antipolar orthorhombic Pbca Hf0.5Zr0.5O2 with a boron cation fraction of 12.5% and a compensating oxygen-vacancy concentration of 3.12% of O sites, zero stress, one Hf14Zr14B4O62 special quasirandom structure (SQS) by PBEsol (remark: not checked against measurements) => computed E_gap (counting any defect levels) 3.58 eV
hafnium-doped wurtzite GaN (12.5% of the cation sites) with 4.17% compensating cation vacancies, zero external stress, single Ga40Hf6N48 SQS cell, concerted ferroelectric switching via layered hexagonal geometry by HSE06 on r2SCAN+rVV10 geometries => computed E_gap (at the transition state) 2.73 eV